Calculated properties

orthorhombic PtCuNb$_{16}$ (Cmmm) | DFT-LDA | DOS within ~0.4 eV of E$_{F}$: 0.994 states/eV per atom
orthorhombic W$_{2}$Co$_{4}$Si$_{3}$Ge (Amm2) | r2SCAN+rVV10 | DOS within ~0.4 eV of E$_{F}$: 0.655 states/eV per atom | ΔE$_{mix}$ vs. I4/mmm Co$_{2}$WSi$_{2}$ and I4/mmm Co$_{2}$WGe$_{2}$: 0.911 meV per atom
Sr2PdIn2Sn4 (I4/mmm), La substituting for Sr, 1 in 8 | HISS | DOS within ~0.4 eV of E$_{F}$: 0.405 states/eV per atom
monoclinic Hf$_{6}$O (C2/m) | r2SCAN+rVV10 | DOS within ~0.4 eV of E$_{F}$: 0.568 states/eV per atom
TaW7 (Pm-3) | DFT (r2SCAN) (remark: doubtful) | DOS within ~0.4 eV of E$_{F}$: 0.465 states/eV per atom
monoclinic Zn$_{3}$AlAu$_{2}$Sc$_{3}$ (Cm) | r2SCAN-L | DOS within ~0.4 eV of E$_{F}$: 0.594 states/eV per atom
orthorhombic monostrontium ruthenate (SrRuO$_{3}$) (C222$_{1}$), neutral vacancy on the Sr sublattice (V$_{\mathrm{Sr}}$) (10-fold site), 40-atom cell | DFT (PBEsol) | DOS within ~0.4 eV of E$_{F}$: 0.592 states/eV per atom
monoclinic Mo$_{5}$VTa$_{6}$C$_{2}$N$_{6}$ (Cm), close pair | HISS | DOS within ~0.4 eV of E$_{F}$: 0.315 states/eV per atom
monoclinic Mo$_{4}$Ta$_{4}$S$_{2}$Se$_{13}$I (Cm) | DFT (r2SCAN) | DOS within ~0.4 eV of E$_{F}$: 0.411 states/eV per atom
orthorhombic VMoNb$_{2}$S$_{8}$ (Pmm2) | MGGAC | DOS within ~0.4 eV of E$_{F}$: 0.334 states/eV per atom | spin polarization around the Fermi energy: -6.84 % | maximum local spin moment: 1.397 μB
cubic RuCr (Pm-3m) | DFT-LDA | DOS within ~0.4 eV of E$_{F}$: 1.672 states/eV per atom | spin polarization around the Fermi energy: 36.52 % | maximum local spin moment: 1.390 μB
BaBi4O6Cl2 (I4/mmm), neutral O vacancy (next to 4 Bi), 26-atom cell | vdW-DF2 | DOS within ~0.4 eV of E$_{F}$: 0.206 states/eV per atom
cubic La$_{3}$CSb (Pm-3m) | r2SCAN+SOC | DOS within ~0.4 eV of E$_{F}$: 0.682 states/eV per atom
Y8SiSe3S4 (R-3m), neutral Y interstitial, 32-atom cell | DFT-LDA | DOS within ~0.4 eV of E$_{F}$: 0.442 states/eV per atom
YSi2 (P6/mmm), Ti substituting for Si, 1 in 24 | hybrid DFT (HSE06) | DOS within ~0.4 eV of E$_{F}$: 0.434 states/eV per atom
rhombohedral AuCu$_{3}$ZrLi (R3m) | DFT (PBEsol) | DOS within ~0.4 eV of E$_{F}$: 0.549 states/eV per atom
trigonal WNb$_{4}$C$_{2}$N$_{3}$ (P3m1), Si-for-C substitution (Si$_{\mathrm{C}}$) (site 2 of 2), 12.5% Si | HISS | DOS within ~0.4 eV of E$_{F}$: 0.246 states/eV per atom
tetragonal Ni$_{2}$ZnSe$_{4}$ (I4$_{1}$/amd) | HISS | DOS within ~0.4 eV of E$_{F}$: 0.474 states/eV per atom
Fe6CoNi3 (P4mm) | DFT-LDA | DOS within ~0.4 eV of E$_{F}$: 1.256 states/eV per atom | spin polarization around the Fermi energy: -11.22 % | maximum local spin moment: 2.482 μB
hexagonal Al$_{5}$Co$_{2}$ (P6$_{3}$/mmc) | HSEsol | DOS within ~0.4 eV of E$_{F}$: 0.148 states/eV per atom
Mn3CrAl4B4 (Cm) | TM | DOS within ~0.4 eV of E$_{F}$: 0.507 states/eV per atom
cubic Sn$_{2}$Zn (Fm-3m), neutral vacancy on the Sn sublattice (V$_{\mathrm{Sn}}$), 24-atom cell | vdW-DF3-opt1 (remark: doubtful) | DOS within ~0.4 eV of E$_{F}$: 0.439 states/eV per atom
tetragonal GaInSc$_{6}$ (P4/mmm), Li-for-Ga substitution (Li$_{\mathrm{Ga}}$), 1 in 4 | hybrid DFT (HSE06) | DOS within ~0.4 eV of E$_{F}$: 1.103 states/eV per atom
tetragonal AgPtZr$_{4}$ (P4/mmm) | r2SCAN+SOC | DOS within ~0.4 eV of E$_{F}$: 0.590 states/eV per atom